{"formula": "La2PdCuO6", "case": "(11-20) film, about 8 Å thick, with Se for the outermost O", "xc": "PBEsol+U", "remark": "doubtful: a missing or small moment may come from starting with too little spin, or none", "vacuum work function [eV]": 6.28}